DFT results

Formula	Space group	Functional	Theoretical E<sub>g</sub> [eV]
MgAs2	P21/c	HSE06 hybrid DFT	1.08